Calculated properties

ordered Sc₀.₅In₀.₅N (space group P4̄m2, tetragonal) was studied in hybrid DFT (HSE06), where its excess enthalpy over a mechanical mixture of F4̄3m InN and F4̄3m ScN equals -2.482 meV atom⁻¹.
Within LDA (VWN), ordered Sc₀.₂₅In₀.₇₅N (space group P4̄3m, cubic) (remark: doubtful: it includes the strain energy of another functional's geometry) is found to have an excess enthalpy over a mechanical mixture of F4̄3m InN and F4̄3m ScN of 10.25 meV atom⁻¹.